With DFT (PBE), we obtain for AlGa₅P₆ (space group P3m1) (-1% (0001) biaxial strain) a lowest optical phonon at the zone centre (negative if imaginary) of 48.89 cm⁻¹ and a mean electronic relative permittivity of 9.899. Calculations on InRuF4 (space group P-43m) with DFT (PBEsol) yield a density of states within about 0.2 eV of the Fermi level of 0.980 states/eV per atom, a spin polarisation near the Fermi level of -84.53 % and a largest spin moment on one atom of 2.385 μB. Calculations on Pt₃Ti₂Se₁₀ (space group P-3m1) (+2.4% (0001) biaxial strain) with PBE+D3(BJ) (remark: doubtful) yield a density of states within about 0.4 eV of the Fermi level of 0.324 states/eV per atom. Calculations on Ni₂TiSrSb₂ (space group R3m) with BLYP yield a formation energy of -0.53 eV/atom.